Computed values

DFT (PBEsol) run on Pd3IrCo6 (Pm, monoclinic) finished: mean distance from Ir to its 12 nearest neighbours = 2.600 Å, mean distance from Pd to its 12 nearest neighbours = 2.616 Å